MgTaO3 (Cmcm) / AM05 / near-Fermi-level density of states (DOS, window half-width ≈ 0.2 eV) 0.139 states/eV per atom
Ga2B2N3As (R3m) / r2SCAN+rVV10 / near-Fermi-level density of states (DOS, window half-width ≈ 0.2 eV) 0.135 states/eV per atom
orthorhombic LaPd (No. 62), in the PuPd lattice / PBEsol / near-Fermi-level density of states (DOS, window half-width ≈ 0.2 eV) 0.753 states/eV per atom / G_H 17.04 GPa / VRH-averaged elastic modulus E 48.77 GPa / Poisson's ratio (Voigt–Reuss–Hill average) 0.431 / polycrystalline longitudinal sound velocity 3.881 km/s / shear sound speed (polycrystalline) 1.348 km/s
hexagonal HfSe (No. 194) / WC / near-Fermi-level density of states (DOS, window half-width ≈ 0.2 eV) 0.308 states/eV per atom